Cs<sub>4</sub>CdGa<sub>12</sub>Sb<sub>6</sub>P<sub>4</sub> [R-3]; r2SCAN; formation energy: -0.4 eV/atom
Li5Cu3Ti3GeO12 [P-1]; r2SCANh; formation energy: -2.4 eV/atom
Ti<sub>8</sub>C<sub>7</sub> [Fm-3m]; r2SCAN; formation energy: -1.0 eV/atom
Y<sub>6</sub>Ni<sub>2</sub>Rh [Immm]; r2SCAN; formation energy: -0.4 eV/atom
MgGaAlSiN<sub>4</sub> [I-4]; r2SCAN; formation energy: -1.2 eV/atom
MgTiSb2F12 [P3, trigonal]; r2SCAN+rVV10; formation energy: -3.1 eV/atom
AcZnAsO [Cmcm]; HSE06; formation energy: -1.7 eV/atom
YSiBrF<sub>4</sub> [P2<sub>1</sub>/m]; r2SCAN; formation energy: -3.2 eV/atom
Cs<sub>2</sub>Mo<sub>4</sub>O<sub>13</sub> [R3]; r2SCAN+U; formation energy: -2.0 eV/atom
Cu<sub>4</sub>In<sub>2</sub>Sn [Cmcm]; r2SCAN; formation energy: 0.0 eV/atom
CdSb<sub>2</sub> [Pna2<sub>1</sub>]; r2SCAN+rVV10; formation energy: 0.0 eV/atom
TaAlB<sub>4</sub> [P6/mmm]; r2SCAN+rVV10; formation energy: -0.4 eV/atom
Ba2HfNbO5N [P4mm]; HSE06; formation energy: -2.9 eV/atom
MnZnP7 [P1]; r2SCAN; formation energy: -0.2 eV/atom
Zn<sub>3</sub>HfNbN<sub>5</sub> [P2<sub>1</sub>]; r2SCAN; formation energy: -0.8 eV/atom
Cd<sub>4</sub>SnAs<sub>2</sub>Se<sub>3</sub> [I-4m2]; r2SCAN; formation energy: -0.5 eV/atom
Mo<sub>6</sub>O<sub>3</sub>Br<sub>8</sub> [Pm-3m]; r2SCAN; formation energy: -0.9 eV/atom
Ta2NbN4 [I4/mmm]; r2SCAN+rVV10; formation energy: -1.3 eV/atom
La<sub>2</sub>BeO<sub>4</sub> [P2<sub>1</sub>/c]; HSEsol; formation energy: -3.4 eV/atom
Ta<sub>8</sub>WOsSb<sub>2</sub> [Pmm2]; r2SCAN+rVV10; formation energy: -0.2 eV/atom
ZnNiPt<sub>2</sub>O<sub>4</sub> [F222]; r2SCAN+U; formation energy: -1.0 eV/atom
perovskite MnVO3 [Pnma]; r2SCAN+U; formation energy: -2.3 eV/atom
NaLiBrCl [R3m]; r2SCAN; formation energy: -1.9 eV/atom
Co<sub>2</sub>NiGaSn<sub>2</sub> [Cmmm]; r2SCAN; formation energy: -0.1 eV/atom
ScIrTe3 [Pna21], no spin; r2SCAN; formation energy: -0.7 eV/atom
SiOS [P2<sub>1</sub>2<sub>1</sub>2<sub>1</sub>]; r2SCAN+D4; formation energy: -1.8 eV/atom
Ti<sub>4</sub>TaNb<sub>2</sub>C<sub>2</sub>N<sub>5</sub> [R-3m]; r2SCAN; formation energy: -1.4 eV/atom
TlYSe<sub>2</sub> [R-3m]; r2SCAN+rVV10; formation energy: -1.6 eV/atom
beta-GeTe; r2SCAN+rVV10; formation energy: 0.0 eV/atom; vs lab value: GeTe (R3m): formation enthalpy = -7.8 kcal/mol (298 K)
MnPdPt<sub>2</sub>O<sub>6</sub> [P1]; r2SCAN+U; formation energy: -0.9 eV/atom
ZrWO<sub>5</sub> [Pmmn]; r2SCAN+U; formation energy: -2.8 eV/atom
ZnGa<sub>2</sub>GeAs<sub>4</sub> [I-42m]; r2SCAN+rVV10; formation energy: -0.3 eV/atom